Relaxed structures from a DFT study of these cases:
- an O vacancy with added N near the interface of amorphous SiO2 on amorphous InGaZnO4
- an O vacancy near the interface of amorphous SiO2 on amorphous InGaZnO4

They can include metastable forms and reference structures, such as a clean host or a free molecule. Learned potentials proposed many of the starting structures, and made any amorphous part.

A periodic cell (Ga20In20NO149Si35Zn20, charge +1), relaxed in r2SCAN:
245
Lattice="11 0 0 0 11 0 0 0 26.3236" pbc="T T T"
Si 9.343 9.93 0.025
O 6.976 4.466 0.092
O 9.913 0.379 0.227
O 7.655 9.91 0.186
O 4.753 10.291 0.152
O 6.839 1.823 0.423
Zn 0.638 5.808 0.415
O 1.595 7.525 0.508
Zn 9.025 1.966 0.575
O 4.72 3.671 0.571
O 2.133 2.588 0.707
Ga 6.321 0.111 0.759
O 2.064 10.461 0.801
In 5.433 5.718 0.93
O 6.797 7.309 1.097
O 10.011 8.894 1.118
O 9.569 5.675 1.272
Ga 0.928 8.755 1.9
Zn 2.905 3.929 2.02
In 8.71 7.467 1.993
In 1.649 1.087 2.109
O 1.079 4.914 2.13
N 9.532 2.67 2.344
Ga 10.322 4.358 2.523
O 6.084 10.753 2.523
O 4.293 5.362 2.668
Zn 4.553 9.439 2.683
O 2.664 8.517 2.848
O 10.721 1.928 2.911
O 10.922 7.531 3.104
O 0.693 10.34 3.109
O 6.018 2.806 3.182
O 3.482 0.027 3.275
O 2.644 2.57 3.405
Zn 7.908 2.415 3.468
Zn 3.667 7.013 3.694
O 8.16 8.516 3.69
Ga 5.578 4.495 3.789
O 7.031 5.629 3.877
In 5.073 1.143 4.029
Zn 0.834 6.009 3.977
Zn 7.333 10.202 3.965
Ga 2.223 9.968 4.138
O 5.121 8.221 4.207
O 8.444 0.75 4.355
O 10.26 4.751 4.37
In 10.546 0.638 4.651
In 9.933 8.206 4.85
O 2.457 6.204 4.938
Zn 6.798 7.412 4.882
Ga 2.528 2.254 5.205
O 1.655 0.627 5.333
O 6.062 10.808 5.329
O 4.763 4.602 5.433
In 8.341 4.98 5.449
O 7.267 3.172 5.567
O 2.632 9.088 5.681
O 4.243 1.921 5.839
O 10.588 9.875 5.787
O 8.553 7.001 5.896
Zn 4.932 9.267 5.987
O 0.205 7.022 6.106
O 10.112 1.964 6.253
O 1.843 3.647 6.251
Zn 10.87 3.749 6.254
Ga 3.167 5.036 6.296
In 7.919 1.286 6.412
Ga 1.901 7.595 6.523
Ga 5.627 3.539 6.736
O 6.176 7.941 6.937
In 1.939 10.532 7.232
O 9.489 4.802 7.268
O 3.028 6.453 7.44
Ga 10.02 6.652 7.532
O 8.153 10.507 7.451
Ga 4.49 0.959 7.641
O 6.1 1.85 7.595
O 6.624 4.936 7.624
O 4.187 10.148 7.591
Zn 10.018 9.86 7.676
O 3.998 3.951 7.882
Ga 7.495 8.836 7.869
O 2.724 1.331 8.065
O 1.548 8.656 8.17
Zn 10.375 1.731 8.311
O 9.205 8.146 8.289
O 8.48 2.239 8.419
Zn 5.666 6.625 8.389
O 0.297 0.052 8.454
Ga 2.397 3.073 8.461
Ga 7.948 4.037 8.615
O 0.568 3.278 8.762
O 0.368 6.178 8.79
Ga 6.778 1.478 9.412
In 2.282 6.988 9.407
O 4.342 7.638 9.504
O 6.825 9.096 9.584
O 4.997 0.733 9.662
Ga 10.776 4.694 9.67
In 4.741 9.622 9.746
O 6.614 3.31 9.909
Zn 4.835 4.128 9.866
O 8.939 4.928 9.905
Zn 0.929 9.671 9.997
O 3.137 3.034 10.236
O 6.262 6.094 10.414
O 3.468 5.56 10.576
O 2.834 10.142 10.735
O 7.654 0.7 10.82
O 10.304 10.346 10.834
In 8.352 9.633 10.891
In 3.151 1.141 11.018
O 1.388 8.017 11.092
Ga 7.916 5.851 11.214
O 0.529 4.98 11.331
Ga 4.765 6.737 11.324
O 9.758 2.528 11.404
Zn 2.354 4.267 11.53
O 8.953 7.305 11.649
Ga 10.575 0.91 11.815
In 7.729 2.639 11.825
O 1.271 1.625 11.966
O 4.759 8.512 12.034
O 5.693 2.493 12.331
In 0.142 6.912 12.353
Zn 10.552 3.843 12.614
O 7.601 4.636 12.565
In 2.7 8.933 12.741
O 7.577 9.488 12.817
O 3.598 1.109 13.086
O 4.572 5.725 13.067
O 9.923 0.066 13.392
O 2.191 6.865 13.393
Si 5.111 1.538 13.544
O 2.459 4.167 13.456
Zn 8.513 7.902 13.541
Ga 5.762 9.2 13.524
O 10.221 5.509 13.639
O 5.932 0.135 13.666
O 10.405 8.403 13.677
O 1.369 10.178 13.737
Zn 7.913 0.199 13.754
In 5.965 4.232 13.899
Si 3.121 5.622 13.896
In 1.889 2.042 14.005
O 8.21 2.103 14.006
O 10.847 2.694 14.14
Si 10.835 9.899 14.126
O 6.657 7.755 14.386
O 4.087 9.205 14.507
O 5.119 2.546 14.78
Si 9.456 2.554 14.977
Si 9.759 5.459 15.19
O 8.665 6.661 15.42
O 9.077 4.035 15.53
O 6.365 5.31 15.536
O 3.441 5.629 15.481
Si 7.011 6.742 15.622
O 10.374 10.038 15.688
O 2.104 2.03 15.983
O 0.053 5.669 16.119
Si 4.059 9.682 16.076
O 9.714 1.552 16.214
O 5.391 10.572 16.285
O 2.749 10.522 16.476
O 7.903 10.755 16.456
Si 9.508 0.006 16.645
Si 3.614 5.101 17.011
O 6.649 7.427 17.036
Si 2.479 0.997 17.134
O 4.425 3.729 17.074
O 4.204 8.448 17.096
Si 6.524 0.167 17.248
O 6.328 1.766 17.401
O 2.114 4.928 17.623
Si 0.6 5.492 17.618
Si 4.978 2.508 17.945
Si 5.257 7.498 17.869
O 3.8 1.402 18.002
O 4.467 6.101 17.966
O 1.287 0.898 18.221
O 9.932 10.745 18.172
O 0.582 6.977 18.272
O 10.615 4.526 18.475
O 6.492 10.518 18.736
Si 10.935 0.681 19.042
O 10.105 2.049 19.279
O 5.729 8.067 19.323
O 5.363 3.056 19.432
O 2.612 8.106 19.586
Si 10.372 3.558 19.743
Si 1.173 7.368 19.707
Si 5.87 9.591 19.898
O 4.345 9.97 20.316
O 0.274 0.01 20.465
O 3.15 3.982 20.497
O 0.177 8.375 20.489
O 1.385 6.023 20.571
O 0.673 3.516 20.694
Si 4.737 3.82 20.689
O 9.132 4.077 20.675
Si 3.342 8.824 20.847
O 5.301 5.336 20.869
Si 1.794 4.571 21.111
Si 0.619 9.7 21.324
O 6.706 9.726 21.272
O 4.076 7.657 21.725
O 2.19 9.563 21.709
O 5.017 2.99 22.053
Si 5.036 6.402 22.053
Si 8.842 3.888 22.248
O 7.603 2.901 22.507
O 6.492 6.938 22.459
O 1.917 4.733 22.719
O 10.835 9.769 22.72
O 8.928 7.939 22.751
Si 6.745 10.298 22.802
O 6.072 0.767 22.917
Si 6.156 2.367 23.006
O 10.181 3.386 23.003
O 8.517 5.309 23.004
O 8.333 10.508 23.114
Si 7.893 6.798 23.194
O 4.391 5.579 23.324
Si 9.437 9.364 23.362
Si 2.958 5.066 23.892
O 6.083 9.308 23.881
O 5.891 2.86 24.536
Si 10.608 3.426 24.558
O 0.815 2.389 24.783
O 3.049 3.71 24.786
O 2.405 6.327 24.785
O 7.686 6.851 24.826
O 9.649 9.18 24.949
O 10.877 4.966 25.142
O 2.903 9.098 25.099
O 3.053 0.946 25.171
Si 2.31 2.398 25.425
O 9.224 3.125 25.385
In 8.738 5.214 25.671
Si 2.826 7.592 25.723
In 6.278 8.375 25.652
Si 3.177 10.491 25.939
Si 6.041 3.136 26.12
O 4.37 7.268 26.23

A periodic cell (Ga20In20NO149Si35Zn20, charge +2, net moment 1 μB), relaxed in r2SCAN:
245
Lattice="11 0 0 0 11 0 0 0 26.3236" pbc="T T T"
O 6.974 4.495 0.013
O 4.827 10.328 0.031
Si 9.353 9.954 0.063
Zn 0.751 5.843 0.227
O 7.669 9.94 0.191
O 9.899 0.405 0.377
O 6.853 1.856 0.45
Zn 8.891 1.933 0.452
O 1.604 7.601 0.473
O 4.736 3.69 0.584
O 2.188 2.557 0.692
Ga 6.328 0.122 0.772
O 2.183 10.481 0.761
In 5.437 5.745 0.917
O 6.768 7.353 1.084
O 10.011 8.895 1.133
O 9.52 5.726 1.15
O 1.096 4.938 1.946
Ga 0.919 8.713 1.923
Zn 2.88 3.951 1.998
In 8.677 7.472 1.961
In 1.83 1.041 2.101
Ga 10.332 4.473 2.309
N 9.582 2.679 2.414
O 6.071 10.722 2.524
O 4.285 5.36 2.654
Zn 4.563 9.402 2.742
O 10.602 1.915 2.837
O 2.665 8.517 2.862
O 10.946 7.512 3.103
O 0.723 10.387 3.069
O 5.991 2.771 3.177
O 3.498 0.022 3.315
O 2.553 2.598 3.414
Zn 7.869 2.388 3.532
Zn 3.646 6.989 3.704
O 8.145 8.465 3.693
Ga 5.55 4.471 3.772
O 7.013 5.581 3.872
Zn 0.778 5.957 4.048
Zn 7.348 10.16 3.959
In 5.108 1.106 4.078
O 10.159 4.819 4.117
O 5.117 8.179 4.242
Ga 2.212 9.951 4.159
O 8.472 0.709 4.329
In 10.553 0.562 4.684
In 9.911 8.132 4.84
O 2.448 6.128 4.918
Zn 6.793 7.341 4.913
Ga 2.513 2.225 5.212
O 1.645 0.592 5.344
O 6.106 10.768 5.349
O 4.748 4.534 5.426
In 8.413 4.905 5.369
O 7.305 3.109 5.54
O 2.637 9.047 5.681
O 4.222 1.869 5.845
O 10.639 9.779 5.76
O 8.556 6.918 5.887
Zn 4.952 9.226 6.019
O 0.204 6.932 6.074
O 10.102 1.851 6.297
O 1.839 3.597 6.298
Ga 3.166 4.994 6.306
In 7.928 1.228 6.433
Ga 1.889 7.55 6.511
Ga 5.633 3.515 6.744
Zn 10.912 3.554 6.694
O 6.2 7.913 6.959
O 9.459 4.738 7.249
In 1.963 10.477 7.254
O 3.045 6.431 7.424
O 8.226 10.439 7.423
Ga 10.015 6.577 7.513
O 6.1 1.821 7.59
O 6.611 4.901 7.624
O 4.191 10.12 7.602
Ga 4.483 0.934 7.664
Zn 10.079 9.739 7.656
O 3.997 3.911 7.889
Ga 7.518 8.805 7.902
O 2.709 1.291 8.075
O 1.507 8.594 8.134
O 9.218 8.066 8.281
Zn 5.661 6.606 8.4
Zn 10.284 1.563 8.499
O 8.464 2.208 8.451
Ga 2.395 3.033 8.468
O 0.307 10.967 8.483
Ga 7.926 4.018 8.629
O 0.518 3.215 8.741
O 0.391 6.077 8.741
Ga 6.743 1.48 9.441
In 2.271 6.967 9.397
O 4.328 7.631 9.504
O 6.841 9.114 9.601
O 4.975 0.723 9.667
Ga 10.762 4.657 9.703
In 4.748 9.606 9.79
O 6.593 3.308 9.916
Zn 4.815 4.117 9.872
O 8.929 4.93 9.894
Zn 0.905 9.671 10.052
O 3.101 3.02 10.239
O 6.262 6.102 10.409
O 3.468 5.546 10.571
O 2.82 10.133 10.75
O 7.628 0.706 10.838
O 10.281 10.39 10.858
In 3.126 1.132 11.045
In 8.336 9.658 10.951
O 1.365 8.001 11.072
Ga 7.911 5.853 11.218
O 0.524 4.974 11.34
Ga 4.76 6.731 11.327
O 9.75 2.532 11.402
Zn 2.352 4.267 11.545
O 8.943 7.309 11.662
Ga 10.566 0.925 11.885
In 7.72 2.622 11.861
O 1.261 1.641 11.99
O 4.763 8.521 12.024
O 5.674 2.501 12.333
In 0.132 6.921 12.368
Zn 10.53 3.856 12.627
O 7.597 4.632 12.564
In 2.699 8.934 12.755
O 7.583 9.498 12.877
O 3.584 1.113 13.102
O 4.566 5.733 13.065
O 9.905 0.068 13.438
O 2.188 6.874 13.386
O 2.455 4.18 13.465
Ga 5.757 9.202 13.534
Si 5.099 1.544 13.551
O 10.218 5.519 13.649
Zn 8.504 7.891 13.564
O 5.922 0.144 13.664
O 10.398 8.405 13.696
O 1.356 10.178 13.729
Zn 7.894 0.19 13.89
In 5.958 4.238 13.906
Si 3.119 5.634 13.902
In 1.891 2.071 14.03
O 8.204 2.114 14.03
O 10.837 2.698 14.137
Si 10.832 9.898 14.152
O 6.62 7.73 14.375
O 4.078 9.21 14.504
O 5.107 2.553 14.785
Si 9.456 2.572 14.992
Si 9.755 5.48 15.203
O 8.647 6.674 15.412
O 9.086 4.052 15.547
O 3.441 5.641 15.484
O 6.365 5.297 15.551
Si 6.991 6.739 15.623
O 10.394 10.043 15.721
O 2.088 2.056 16.005
O 0.042 5.716 16.132
Si 4.051 9.697 16.073
O 9.731 1.571 16.224
O 5.391 10.581 16.265
O 7.905 10.792 16.394
O 2.744 10.545 16.462
Si 9.514 0.026 16.651
Si 3.603 5.112 17.018
O 6.634 7.436 17.03
Si 2.468 1.009 17.143
O 4.413 3.739 17.088
O 4.196 8.468 17.097
Si 6.526 0.182 17.221
O 6.318 1.776 17.395
O 2.1 4.942 17.62
Si 0.597 5.535 17.628
Si 5.246 7.513 17.869
O 3.792 1.407 18.01
Si 4.97 2.514 17.952
O 4.452 6.119 17.969
O 1.27 0.892 18.222
O 9.889 10.787 18.193
O 0.614 7.022 18.276
O 10.599 4.589 18.494
O 6.529 10.511 18.697
Si 10.915 0.716 19.051
O 10.111 2.1 19.282
O 5.73 8.079 19.32
O 5.362 3.055 19.442
O 2.645 8.17 19.581
Si 1.216 7.415 19.707
Si 10.351 3.611 19.752
Si 5.91 9.606 19.877
O 4.399 10.015 20.323
O 0.249 0.049 20.477
O 3.118 3.942 20.47
O 0.216 8.408 20.503
O 1.454 6.068 20.561
O 0.631 3.591 20.729
Si 4.705 3.822 20.683
O 9.098 4.118 20.682
Si 3.373 8.885 20.844
O 5.23 5.352 20.861
Si 1.803 4.602 21.101
O 6.777 9.742 21.232
Si 0.642 9.744 21.326
O 4.088 7.71 21.733
O 2.221 9.641 21.693
Si 5.035 6.44 22.034
O 4.979 3.017 22.068
Si 8.819 3.925 22.254
O 6.525 6.941 22.372
O 7.561 2.972 22.531
O 1.957 4.766 22.71
O 10.874 9.8 22.734
O 8.953 7.99 22.769
Si 6.784 10.321 22.758
O 6.085 0.78 22.857
Si 6.128 2.376 22.992
O 10.139 3.366 23.006
O 8.54 5.353 23.046
O 8.363 10.561 23.108
Si 7.892 6.859 23.169
O 4.417 5.649 23.348
Si 9.468 9.42 23.369
O 6.129 9.311 23.821
Si 2.987 5.1 23.888
O 5.861 2.801 24.547
Si 10.633 3.454 24.534
O 0.841 2.426 24.772
O 3.071 3.75 24.794
O 2.402 6.339 24.812
O 7.648 6.919 24.796
O 10.878 5.016 25.038
O 2.947 9.128 25.028
O 9.69 9.275 24.963
O 3.087 0.976 25.096
Si 2.344 2.415 25.4
O 9.282 3.176 25.435
In 8.725 5.268 25.555
In 6.253 8.431 25.627
Si 2.845 7.646 25.7
Si 3.239 10.524 25.857
Si 6.035 3.162 26.105
O 4.374 7.308 26.223

A periodic cell (Ga20In20NO149Si35Zn20, charge +2, net moment 1 μB), relaxed in r2SCAN:
245
Lattice="11 0 0 0 11 0 0 0 26.3236" pbc="T T T"
O 6.968 4.529 -0.002
Si 9.362 9.953 -0.001
O 4.803 10.31 0.037
O 9.867 0.455 0.088
O 7.669 9.975 0.142
O 6.782 1.845 0.277
Zn 0.52 5.923 0.392
O 1.623 7.546 0.486
O 4.727 3.727 0.576
Ga 6.306 0.124 0.743
O 2.174 2.553 0.716
O 2.172 10.431 0.783
In 5.503 5.815 0.933
O 9.633 5.972 0.942
O 6.8 7.433 1.094
O 10.064 9.046 1.155
Zn 3.168 3.871 1.931
In 8.771 7.529 1.927
Ga 0.993 8.771 1.879
O 1.233 4.848 2.075
In 2.03 0.982 2.175
Ga 0.024 3.546 2.393
O 6.099 10.787 2.499
O 4.365 5.43 2.655
Zn 4.653 9.396 2.735
O 2.75 8.474 2.837
O 0.353 1.915 2.996
O 10.953 7.503 3.045
O 0.788 10.262 3.113
O 6.074 2.874 3.163
N 9.416 3.929 3.313
O 3.115 2.555 3.425
O 3.576 10.95 3.364
O 8.215 8.565 3.648
Zn 7.928 2.687 3.711
Ga 5.551 4.525 3.819
Zn 0.905 5.995 3.753
Zn 3.722 7.015 3.763
Zn 7.495 10.329 3.848
In 5.128 1.217 4.033
O 6.972 5.66 4.043
O 8.59 0.904 4.179
Ga 2.27 9.868 4.162
O 9.887 4.733 4.299
O 5.157 8.262 4.285
In 10.658 0.656 4.624
In 9.98 8.173 4.815
O 2.429 6.14 4.878
Zn 6.867 7.498 4.852
Ga 2.614 2.236 5.197
O 1.743 0.611 5.341
O 6.244 10.889 5.288
O 4.727 4.545 5.463
O 7.23 3.104 5.641
O 2.646 9.026 5.708
O 10.622 9.862 5.737
In 8.078 5.054 5.759
O 4.305 1.89 5.921
O 8.568 7.073 5.929
Zn 5.08 9.329 6.028
O 0.204 6.957 6.08
O 1.816 3.606 6.177
O 10.108 1.865 6.307
Ga 3.119 4.996 6.276
In 7.927 1.208 6.401
Ga 1.887 7.548 6.522
Zn 10.892 3.593 6.668
Ga 5.552 3.427 6.763
O 6.217 7.938 7.001
In 1.979 10.488 7.239
O 9.491 4.806 7.321
O 3.017 6.403 7.423
O 8.218 10.459 7.452
O 6.647 4.88 7.6
Ga 10.066 6.648 7.551
Zn 10.079 9.791 7.626
O 4.225 10.123 7.596
Ga 4.494 0.925 7.744
O 6.121 1.778 7.671
O 3.979 3.902 7.921
Ga 7.555 8.804 7.931
O 2.718 1.288 8.118
O 1.529 8.606 8.15
O 9.265 8.118 8.348
Zn 10.306 1.577 8.444
Zn 5.665 6.635 8.414
O 8.485 2.212 8.477
Ga 2.406 3.023 8.534
O 0.329 10.982 8.477
O 0.541 3.248 8.719
Ga 7.912 3.985 8.706
O 0.402 6.109 8.784
In 2.279 6.968 9.41
Ga 6.768 1.446 9.472
O 4.325 7.623 9.515
O 6.854 9.1 9.629
O 4.976 0.7 9.732
Ga 10.758 4.668 9.701
In 4.764 9.588 9.826
O 6.583 3.289 9.946
Zn 4.811 4.106 9.919
O 8.926 4.918 9.942
Zn 0.906 9.657 10.029
O 3.111 3.006 10.291
O 6.255 6.082 10.411
O 3.463 5.538 10.59
O 2.821 10.111 10.768
O 7.64 0.688 10.879
O 10.294 10.374 10.86
In 8.358 9.628 10.973
In 3.123 1.108 11.075
O 1.361 7.995 11.083
Ga 7.9 5.848 11.248
O 0.519 4.962 11.346
Ga 4.757 6.717 11.344
O 9.741 2.525 11.421
Zn 2.343 4.265 11.573
O 8.93 7.308 11.678
Ga 10.561 0.914 11.877
In 7.716 2.612 11.896
O 1.254 1.634 12.001
O 4.768 8.507 12.031
O 5.665 2.495 12.356
In 0.127 6.913 12.369
Zn 10.528 3.845 12.634
O 7.575 4.628 12.588
In 2.688 8.927 12.756
O 7.582 9.483 12.896
O 3.575 1.102 13.13
O 4.561 5.724 13.079
O 9.9 0.061 13.436
O 2.18 6.868 13.388
O 2.449 4.176 13.493
Ga 5.753 9.191 13.546
Si 5.092 1.532 13.569
O 10.202 5.512 13.648
Zn 8.502 7.882 13.591
O 5.918 0.133 13.669
O 10.398 8.399 13.699
O 1.353 10.177 13.739
Zn 7.892 0.18 13.891
In 5.943 4.228 13.933
Si 3.111 5.635 13.915
In 1.876 2.056 14.044
O 8.196 2.105 14.052
O 10.83 2.696 14.152
Si 10.827 9.894 14.153
O 6.607 7.719 14.394
O 4.067 9.195 14.507
O 5.101 2.537 14.807
Si 9.451 2.567 15.009
Si 9.749 5.476 15.205
O 8.64 6.668 15.42
O 3.436 5.669 15.495
O 9.085 4.049 15.562
O 6.36 5.288 15.575
Si 6.983 6.731 15.641
O 10.385 10.036 15.72
O 2.05 2.034 16.022
O 0.043 5.726 16.122
Si 4.042 9.682 16.076
O 9.723 1.561 16.238
O 5.383 10.566 16.261
O 7.898 10.775 16.4
O 2.736 10.528 16.47
Si 9.505 0.014 16.655
Si 3.596 5.125 17.022
O 4.387 3.74 17.06
O 6.637 7.43 17.051
O 4.195 8.459 17.105
Si 6.514 0.177 17.214
Si 2.456 0.991 17.153
O 6.313 1.774 17.357
O 2.093 4.958 17.623
Si 0.587 5.538 17.622
Si 4.964 2.515 17.909
Si 5.247 7.512 17.886
O 3.792 1.402 17.993
O 4.455 6.115 17.983
O 9.886 10.765 18.193
O 1.276 0.863 18.253
O 0.585 7.016 18.29
O 10.587 4.572 18.462
O 6.502 10.528 18.699
Si 10.904 0.697 19.057
O 10.097 2.084 19.267
O 5.725 8.095 19.335
O 5.373 3.07 19.387
O 2.615 8.184 19.579
Si 10.343 3.599 19.723
Si 1.2 7.404 19.716
Si 5.894 9.625 19.888
O 4.381 10.015 20.344
O 3.109 3.91 20.429
O 0.208 0.031 20.491
O 0.198 8.383 20.528
Si 4.7 3.827 20.621
O 1.467 6.054 20.558
O 0.628 3.576 20.69
O 9.095 4.118 20.653
O 5.192 5.365 20.794
Si 3.344 8.888 20.849
Si 1.804 4.576 21.078
O 6.772 9.806 21.236
Si 0.614 9.73 21.34
O 4.04 7.697 21.729
O 2.194 9.645 21.701
O 5.013 3.015 21.99
Si 4.999 6.427 21.992
Si 8.838 3.943 22.23
O 6.49 6.949 22.288
O 7.606 2.954 22.528
O 1.963 4.708 22.688
O 8.896 7.99 22.71
O 10.84 9.786 22.747
Si 6.762 10.344 22.776
O 6.097 0.817 22.921
Si 6.139 2.42 22.957
O 10.179 3.423 22.97
O 8.517 5.367 23.006
Si 7.836 6.857 23.113
O 8.34 10.551 23.181
O 4.42 5.595 23.293
Si 9.436 9.377 23.369
O 6.067 9.326 23.801
Si 2.986 5.08 23.866
O 5.838 2.942 24.476
Si 10.685 3.546 24.496
O 2.435 6.355 24.732
O 7.55 6.918 24.728
O 0.825 2.444 24.774
O 3.067 3.735 24.795
O 10.962 5.064 25.021
O 2.917 9.103 25.035
O 9.648 9.136 24.957
O 3.052 0.96 25.132
Si 2.32 2.415 25.413
O 9.311 3.291 25.386
In 8.729 5.356 25.54
In 6.239 8.44 25.602
Si 2.842 7.602 25.684
Si 3.215 10.491 25.86
Zn 8.633 1.703 25.98
Si 6.003 3.229 26.048
O 4.384 7.298 26.202

A periodic cell (Ga20In20NO149Si35Zn20, charge +3), relaxed in r2SCAN:
245
Lattice="11 0 0 0 11 0 0 0 26.3236" pbc="T T T"
O 6.861 4.538 0.007
O 9.824 0.51 0.077
O 7.654 9.998 0.139
O 4.759 10.368 0.079
O 6.733 1.851 0.235
Zn 0.49 5.987 0.309
O 1.597 7.602 0.462
O 4.62 3.654 0.589
O 1.767 2.573 0.749
Ga 6.295 0.141 0.757
O 2.137 10.444 0.83
In 5.459 5.862 0.902
O 9.604 5.979 0.923
O 6.76 7.478 1.092
O 10.061 9.102 1.159
Ga 0.359 3.369 1.945
In 8.76 7.572 1.87
Ga 1.017 8.807 1.859
Zn 3.234 3.92 1.992
O 1.367 4.906 1.955
In 2.056 0.939 2.278
O 6.15 10.772 2.513
O 4.452 5.439 2.674
Zn 4.712 9.369 2.735
O 2.815 8.443 2.838
N 9.605 3.778 3.007
O 0.025 7.497 2.994
O 0.414 1.991 3.112
O 6.123 2.832 3.121
O 0.84 10.251 3.145
O 3.149 2.531 3.389
O 3.636 10.917 3.393
Zn 1.149 6.061 3.548
Zn 7.978 2.589 3.629
O 8.286 8.548 3.631
Ga 5.636 4.485 3.806
Zn 3.836 7.023 3.828
Zn 7.565 10.301 3.847
O 9.92 4.574 3.874
O 7.081 5.588 4.01
In 5.205 1.177 4.051
O 8.671 0.869 4.152
Ga 2.333 9.814 4.179
O 5.262 8.256 4.3
In 10.716 0.627 4.665
Zn 6.963 7.457 4.807
In 10.063 8.119 4.783
O 2.512 6.108 4.856
Ga 2.659 2.211 5.194
O 1.806 0.579 5.345
O 6.334 10.863 5.303
O 4.798 4.521 5.449
O 7.291 3.037 5.575
O 2.719 8.979 5.715
O 10.675 9.809 5.729
In 8.03 5.006 5.828
O 8.634 6.991 5.847
O 4.359 1.875 5.899
O 0.268 6.913 6.055
Zn 5.178 9.299 6.064
O 1.866 3.585 6.157
O 10.145 1.821 6.332
Ga 3.18 4.965 6.278
In 7.978 1.171 6.419
Ga 1.936 7.511 6.526
Zn 10.971 3.52 6.728
Ga 5.567 3.366 6.757
O 6.296 7.895 7.03
O 9.562 4.76 7.246
In 2.045 10.444 7.252
O 3.086 6.38 7.418
Ga 10.133 6.587 7.518
O 8.292 10.427 7.477
O 6.691 4.799 7.59
Zn 10.153 9.72 7.623
O 4.279 10.09 7.604
O 6.162 1.744 7.674
Ga 4.54 0.886 7.787
O 4.013 3.871 7.912
Ga 7.613 8.784 7.974
O 2.763 1.269 8.095
O 1.552 8.563 8.13
O 9.314 8.048 8.305
Zn 10.329 1.509 8.497
O 8.52 2.174 8.499
Zn 5.671 6.665 8.451
O 0.384 10.935 8.481
Ga 2.449 2.993 8.554
O 0.577 3.2 8.741
Ga 7.924 3.931 8.745
O 0.458 6.04 8.756
In 2.293 6.955 9.416
Ga 6.799 1.415 9.495
O 4.326 7.631 9.545
O 5.006 0.679 9.746
Ga 10.786 4.636 9.714
O 6.899 9.083 9.662
Zn 4.84 4.1 9.949
O 8.949 4.934 9.904
In 4.807 9.576 9.904
O 6.601 3.258 9.961
Zn 0.925 9.67 10.068
O 3.147 2.99 10.304
O 6.25 6.056 10.398
O 3.475 5.524 10.594
O 2.842 10.114 10.803
O 7.651 0.674 10.917
O 10.302 10.412 10.853
In 8.384 9.625 11.036
In 3.136 1.107 11.123
O 1.364 7.994 11.075
Ga 7.911 5.845 11.235
O 9.739 2.542 11.421
O 0.532 4.961 11.355
Ga 4.761 6.705 11.365
Zn 2.355 4.253 11.584
O 8.923 7.313 11.678
Ga 10.567 0.937 11.898
In 7.716 2.594 11.936
O 1.263 1.658 12.014
O 4.789 8.505 12.048
O 5.656 2.493 12.367
In 0.137 6.918 12.376
Zn 10.521 3.859 12.646
O 7.574 4.628 12.577
In 2.695 8.932 12.789
O 7.595 9.479 12.95
O 4.568 5.724 13.088
O 3.573 1.106 13.172
O 9.894 0.068 13.437
O 2.189 6.873 13.386
O 2.455 4.183 13.505
Si 5.097 1.536 13.594
O 10.188 5.526 13.646
Zn 8.502 7.861 13.616
Ga 5.759 9.19 13.581
O 5.92 0.134 13.676
O 10.397 8.405 13.69
O 1.346 10.183 13.746
Si 3.117 5.64 13.927
Zn 7.889 0.176 13.958
In 5.956 4.235 13.954
In 1.874 2.074 14.069
O 8.193 2.11 14.072
O 10.824 2.7 14.153
Si 10.819 9.899 14.157
O 6.59 7.706 14.414
O 4.065 9.199 14.526
O 5.125 2.543 14.828
Si 9.453 2.575 15.024
Si 9.75 5.488 15.21
O 8.636 6.678 15.429
O 3.439 5.685 15.505
O 9.092 4.06 15.571
O 6.368 5.283 15.602
Si 6.978 6.732 15.667
O 10.355 10.032 15.72
O 2.039 2.048 16.044
O 0.052 5.752 16.107
Si 4.033 9.695 16.097
O 9.727 1.562 16.244
O 5.368 10.592 16.267
O 7.878 10.801 16.406
O 2.721 10.537 16.481
Si 9.492 0.018 16.664
Si 3.586 5.141 17.037
O 4.36 3.747 17.071
O 6.636 7.435 17.075
O 4.199 8.478 17.131
Si 6.494 0.195 17.233
Si 2.439 0.997 17.171
O 6.295 1.791 17.395
O 2.081 4.995 17.635
Si 0.571 5.565 17.617
Si 4.938 2.529 17.93
Si 5.245 7.521 17.91
O 3.774 1.407 18.013
O 4.452 6.123 17.998
O 9.87 10.768 18.201
O 1.255 0.87 18.264
O 0.546 7.037 18.295
O 10.559 4.592 18.434
O 6.474 10.528 18.71
Si 10.876 0.721 19.058
O 10.059 2.106 19.236
O 5.32 3.096 19.411
O 5.714 8.097 19.365
O 2.573 8.19 19.594
Si 10.29 3.623 19.691
Si 1.141 7.437 19.726
Si 5.868 9.633 19.907
O 3.043 3.99 20.409
O 4.353 10.009 20.367
O 0.172 0.087 20.508
O 0.143 8.441 20.511
Si 4.626 3.853 20.632
O 9.016 4.141 20.592
O 1.366 6.1 20.606
O 0.56 3.607 20.68
O 5.166 5.37 20.85
Si 3.297 8.895 20.865
Si 1.728 4.612 21.079
Si 0.571 9.773 21.337
O 6.746 9.841 21.256
O 2.149 9.67 21.706
O 3.961 7.695 21.76
O 4.876 3.012 22
Si 4.929 6.436 22.034
Si 8.737 3.99 22.164
O 6.401 6.998 22.351
O 7.482 3.037 22.489
O 1.893 4.693 22.699
O 8.827 8.044 22.715
O 10.792 9.825 22.745
Si 6.721 10.39 22.788
O 6.051 0.859 22.934
Si 6.04 2.461 22.946
O 10.072 3.443 22.903
O 8.463 5.415 22.952
Si 7.784 6.893 23.109
O 8.293 10.599 23.226
O 4.339 5.593 23.332
Si 9.394 9.419 23.374
O 6.009 9.385 23.819
Si 2.884 5.115 23.884
Si 10.582 3.565 24.417
O 5.735 2.981 24.47
O 0.707 2.439 24.681
O 2.342 6.436 24.695
O 7.527 6.933 24.736
O 2.889 3.819 24.906
O 10.887 5.062 24.99
O 2.885 9.182 25.044
O 9.632 9.167 24.961
O 2.973 1.059 25.27
O 9.212 3.305 25.319
Si 2.137 2.466 25.433
In 8.652 5.35 25.541
Si 2.805 7.662 25.649
In 6.224 8.47 25.586
Zn 8.553 1.684 25.85
Si 3.18 10.544 25.905
Si 5.908 3.22 26.046
O 4.346 7.325 26.155
Si 9.349 9.995 26.319
